Computed values

Within r2SCAN+rVV10, the (10-12) surface of Cd2TeSe [P3m1] (ending in half a plane of Cd over Te, from the bulk band edges) is found to have an ionization potential of 5.5 eV.
P on Al's site in Ga3AlP4 [I-42m] was studied in r2SCAN with HSE06 band edges, where its number of unpaired electrons (q = +2) equals 0.00, its number of unpaired electrons (q = +1) equals 1, its number of unpaired electrons (q = 0) equals 0.00 and its number of unpaired electrons (q = -1) equals 1.
A (010)-oriented surface of Rb4P21I [Cmcm, orthorhombic] (terminated by half a layer of Rb, with P beneath, from the bulk band edges) was studied in HSE06, where its ionization potential equals 4.5 eV.
A (100)-oriented surface of columbite-type nickel metavanadate (O-terminated, with V beneath, from the bulk band edges) was studied in r2SCAN+U, where its electron affinity equals 5.7 eV.
Within r²SCAN, a (110)-oriented surface of V4MoSb4 [I4/m, tetragonal] (Sb-terminated, with V beneath) is found to have an out-of-plane displacement of outer antimony atoms (positive away from the slab centre) of 0.05 angstrom.
Within r²SCAN, the (001) surface of La2AgSn2 [C2/m] (ending in Sn over Ag) is found to have a scalar surface stress ½ Tr f (positive if tensile) of 1.4 N/m.
K on the Ba site in B8 barium oxide was studied in r2SCAN with HSE06 band edges, where its number of unpaired electrons (q = +1) equals 0.00, its number of unpaired electrons (q = 0) equals 1 and its number of unpaired electrons (q = -1) equals 0.00.
A S vacancy defect in Cu2AlBS4 [I-4, tetragonal] (growth conditions most conducive to defect formation) was studied in r2SCAN with HSE06 band edges, where its E_form (EF at midgap) equals 2.61 eV.